parallel bilayer of boron phosphide on MoS2 in AbA Ca stacking, sites lettered from the bottom, anions in capitals, strained to a common lattice / LDA (remark: not checked against measurements) / energy relative to AbA Bc stacking 45.48 meV per unit cell / interlayer gap Δz between the interfacial atomic planes 3.493 angstrom / electrostatic potential difference (vacuum above minus vacuum below) 236.4 mV / layer-breathing mode (LBM) frequency for rigid layers 49.0 1/cm
parallel bilayer of boron phosphide on WS2 in AbA Ca stacking, sites lettered from the bottom, anions in capitals, strained to a common lattice / RPA@PBEsol on r2SCAN+rVV10 geometries (remark: not checked against measurements; sensitive to the layer spacing, which this method didn't relax) / energy relative to AbA Bc stacking 32.84 meV per unit cell